Simulation summary

At the MN12-SX level, tetragonal CuNb₂Sb₃ (space group P4̄m2) shows a density of states within about 0.2 eV of the Fermi level of 0.385 states/eV per atom.
At the HSE06+D3(BJ) level, monoclinic VSnSSe₃ (space group Cm) shows a density of states within about 0.2 eV of the Fermi level of 0.072 states/eV per atom, a spin polarisation near the Fermi level of 75.40 % and a largest spin moment on one atom of 1.260 μB.
According to LDA (VWN), hexagonal Ca₃Ag (space group P6̄m2) has a density of states within about 0.2 eV of the Fermi level of 0.900 states/eV per atom.
At the DFT (PBEsol) level, tetragonal BaVO₂H (space group P4/mmm) shows a density of states within about 0.2 eV of the Fermi level of 0.390 states/eV per atom, a spin polarisation near the Fermi level of 57.99 % and a largest spin moment on one atom of 1.415 μB.